First-principles data

Calculations on AlPoCl (space group Pnnm) with r2SCAN+rVV10 yield an electrons per atom (filled shells, Al 3p) of 1.7, an electrons per atom (filled shells, Po 6p) of 4.2, a band centre from the valence band top (filled shells, Po 6p) of -1.82 eV, an electrons per atom (filled shells, Cl 3p) of 5.5 and a band centre from the valence band top (filled shells, Cl 3p) of -3.09 eV.

With r2SCAN+U, we obtain for Sr2YNi2GaO7 (space group Ima2) an electrons per atom (filled shells, Y 4d) of 1.2, a band centre from the valence band top (filled shells, Y 4d) of -3.46 eV, an electrons per atom (filled shells, Ni 3d) of 8.2, a band centre from the valence band top (filled shells, Ni 3d) of -3.41 eV, an electrons per atom (filled shells, Ga 4s) of 0.5 and a band centre from the valence band top (filled shells, Ga 4s) of -6.92 eV.

Calculations on NiPTe (space group Pbcn) with r2SCAN+rVV10 yield an electrons per atom (filled shells, Ni 3d) of 8.9, a band centre from the Fermi level (filled shells, Ni 3d) of -2.31 eV, an electrons per atom (filled shells, P 3p) of 3.5, a band centre from the Fermi level (filled shells, P 3p) of -4.76 eV, an electrons per atom (filled shells, Te 5s) of 1.8 and a band centre from the Fermi level (filled shells, Te 5s) of -12.09 eV.

Calculations on Sc11Ir4Sn9 (space group Cmmm) with r2SCAN yield an electrons per atom (filled shells, Sn 5p) of 3.0 and a band centre from the Fermi level (filled shells, Sn 5p) of -3.25 eV.

With r2SCAN, we obtain for Sr2Ge2Si (space group C2/m) an electrons per atom (filled shells, Ge 4s) of 1.5, a band centre from the Fermi level (filled shells, Ge 4s) of -8.44 eV, an electrons per atom (filled shells, Ge 4p) of 3.3, a band centre from the Fermi level (filled shells, Ge 4p) of -2.54 eV, an electrons per atom (filled shells, Si 3p) of 3.2 and a band centre from the Fermi level (filled shells, Si 3p) of -2.92 eV.

With r2SCAN, we obtain for SrNbF6 (space group C2) an electrons per atom (filled shells, Nb 4d) of 2.5, a band centre from the valence band top (filled shells, Nb 4d) of -5.67 eV, an electrons per atom (filled shells, F 2p) of 5.6 and a band centre from the valence band top (filled shells, F 2p) of -6.49 eV.

With r2SCAN+U+rVV10, we obtain for C4H8CoO7 (space group P-1) an electrons per atom (filled shells, Co 3d) of 7.2, a band centre from the valence band top (filled shells, Co 3d) of -2.11 eV, an electrons per atom (filled shells, H 1s) of 0.4, a band centre from the valence band top (filled shells, H 1s) of -6.93 eV, an electrons per atom (filled shells, C 2p) of 2.4 and a band centre from the valence band top (filled shells, C 2p) of -5.48 eV.

With r2SCAN, we obtain for Sr2Pd4AlSn3 (space group P-4m2) an electrons per atom (filled shells, Sn 5p) of 3.0 and a band centre from the Fermi level (filled shells, Sn 5p) of -2.71 eV.

With r2SCAN, we obtain for PdAgGa3 (space group C2/m) an electrons per atom (filled shells, Ga 4p) of 2.1 and a band centre from the Fermi level (filled shells, Ga 4p) of -4.01 eV.

Calculations on C11H10O4 (space group P-1) with r2SCAN+rVV10 yield an electrons per atom (filled shells, C 2p) of 2.7, a band centre from the valence band top (filled shells, C 2p) of -5.04 eV, an electrons per atom (filled shells, H 1s) of 0.7, a band centre from the valence band top (filled shells, H 1s) of -5.63 eV, an electrons per atom (filled shells, O 2p) of 4.5 and a band centre from the valence band top (filled shells, O 2p) of -4.37 eV.

Calculations on C18H18N2O (space group P-1) with r2SCAN+rVV10 yield an electrons per atom (filled shells, C 2p) of 2.8, a band centre from the valence band top (filled shells, C 2p) of -5.46 eV, an electrons per atom (filled shells, H 1s) of 0.7, a band centre from the valence band top (filled shells, H 1s) of -6.01 eV, an electrons per atom (filled shells, O 2p) of 4.1 and a band centre from the valence band top (filled shells, O 2p) of -5.25 eV.

Calculations on CdInPuCl6 (space group P-31c) with r2SCAN+U yield an electrons per atom (filled shells, Cd 4d) of 10, a band centre from the valence band top (filled shells, Cd 4d) of -7.86 eV, an electrons per atom (filled shells, In 5s) of 1.9, a band centre from the valence band top (filled shells, In 5s) of -1.93 eV, an electrons per atom (filled shells, In 5p) of 0.6 and an electrons per atom (filled shells, Pu 6d) of 1.7.

Calculations on FeCoRhPt (space group I-4m2) with r2SCAN yield an electrons per atom (filled shells, Fe 3d) of 6.5, a band centre from the Fermi level (filled shells, Fe 3d) of -3.46 eV, an electrons per atom (filled shells, Co 3d) of 7.6, a band centre from the Fermi level (filled shells, Co 3d) of -2.95 eV, an electrons per atom (filled shells, Rh 4d) of 8.4 and a band centre from the Fermi level (filled shells, Rh 4d) of -2.70 eV.

Calculations on Hf4Sn2CN (space group P-3m1) with r2SCAN yield an electrons per atom (filled shells, Hf 5d) of 2.9, a band centre from the Fermi level (filled shells, Hf 5d) of -3.31 eV, an electrons per atom (filled shells, Sn 5s) of 1.4, a band centre from the Fermi level (filled shells, Sn 5s) of -8.07 eV, an electrons per atom (filled shells, Sn 5p) of 2.7 and a band centre from the Fermi level (filled shells, Sn 5p) of -3.65 eV.

With r2SCAN, we obtain for Ba2IrPd3Sb4 (space group P-4m2) an electrons per atom (filled shells, Sb 5s) of 1.7, a band centre from the Fermi level (filled shells, Sb 5s) of -9.70 eV, an electrons per atom (filled shells, Sb 5p) of 3.7 and a band centre from the Fermi level (filled shells, Sb 5p) of -3.37 eV.

With r2SCAN, we obtain for La3Ni4 (space group Cmcm) an electrons per atom (filled shells, La 5d) of 2.5, a band centre from the Fermi level (filled shells, La 5d) of -2.17 eV, an electrons per atom (filled shells, La 4f) of 0.2, a band centre from the Fermi level (filled shells, La 4f) of -1.71 eV, an electrons per atom (filled shells, Ni 3d) of 8.8 and a band centre from the Fermi level (filled shells, Ni 3d) of -1.86 eV.

With r2SCAN, we obtain for MgPdInSn (space group P3m1) an electrons per atom (filled shells, Sn 5s) of 1.5, a band centre from the Fermi level (filled shells, Sn 5s) of -7.25 eV, an electrons per atom (filled shells, Sn 5p) of 2.9 and a band centre from the Fermi level (filled shells, Sn 5p) of -2.67 eV.

Calculations on ZrZnGa6 (space group Cmmm) with r2SCAN yield an electrons per atom (filled shells, Ga 4p) of 2.0 and a band centre from the Fermi level (filled shells, Ga 4p) of -3.98 eV.

With r2SCAN, we obtain for CeInOSe2 (space group P4/nmm) an electrons per atom (filled shells, Ce 5d) of 1.3, a band centre from the Fermi level (filled shells, Ce 5d) of -4.26 eV, an electrons per atom (filled shells, Ce 4f) of 1.1, a band centre from the Fermi level (filled shells, Ce 4f) of -0.91 eV, an electrons per atom (filled shells, In 5s) of 1.1 and a band centre from the Fermi level (filled shells, In 5s) of -6.16 eV.

With r2SCAN, we obtain for Zr4GaP (space group P4/mcc) an electrons per atom (filled shells, Zr 4d) of 3.1, a band centre from the Fermi level (filled shells, Zr 4d) of -1.45 eV, an electrons per atom (filled shells, Ga 4s) of 1.1, a band centre from the Fermi level (filled shells, Ga 4s) of -6.45 eV, an electrons per atom (filled shells, Ga 4p) of 2.4 and a band centre from the Fermi level (filled shells, Ga 4p) of -2.12 eV.

Calculations on ZrVSn (space group P4/nmm) with r2SCAN yield an electrons per atom (filled shells, Zr 4d) of 3.1, a band centre from the Fermi level (filled shells, Zr 4d) of -1.64 eV, an electrons per atom (filled shells, V 3d) of 3.9, a band centre from the Fermi level (filled shells, V 3d) of -1.41 eV, an electrons per atom (filled shells, Sn 5s) of 1.3 and a band centre from the Fermi level (filled shells, Sn 5s) of -8.08 eV.

With r2SCAN+rVV10, we obtain for Ba4Rh2CuZn (space group P-6m2) an electrons per atom (filled shells, Zn 3d) of 10 and a band centre from the Fermi level (filled shells, Zn 3d) of -7.34 eV.

Calculations on TiPd2Zn (space group Fm-3m) with r2SCAN yield an electrons per atom (filled shells, Ti 3d) of 2.8, a band centre from the Fermi level (filled shells, Ti 3d) of -2.37 eV, an electrons per atom (filled shells, Pd 4d) of 9.3, a band centre from the Fermi level (filled shells, Pd 4d) of -3.74 eV, an electrons per atom (filled shells, Zn 3d) of 10 and a band centre from the Fermi level (filled shells, Zn 3d) of -7.37 eV.

With r2SCAN, we obtain for Hf3Zr3NiSn2 (space group P-62m) an electrons per atom (filled shells, Sn 5s) of 1.3, a band centre from the Fermi level (filled shells, Sn 5s) of -7.87 eV, an electrons per atom (filled shells, Sn 5p) of 3.0 and a band centre from the Fermi level (filled shells, Sn 5p) of -2.68 eV.